{"formula": "MnMo2O4", "sg": "I41/amd", "xc": "r2SCAN+U", "largest atomic moment [μB]": 4.09, "magnetisation [T]": 0.00}